Simulation summary

LDA run on an SnS-type monolayer of SnGeSSe (Ge and Se above, Sn and S below), in a form with the polar displacement along the diagonal, on its own relaxed lattice (remark: not checked against measurements) finished: energy relative to the polar phase = 3.66 meV per 4-atom cell
PBEsol run on monolayer of SnS-type SiGeTe2 whose upper sublayer holds Si and Te and whose lower sublayer holds Ge and Te, displacement rotated to the zigzag direction, cell fixed to the polar phase (remark: not checked against measurements; the gap closes, so it's sensitive to the k-mesh) finished: energy relative to the polar phase = 13.91 meV per 4-atom cell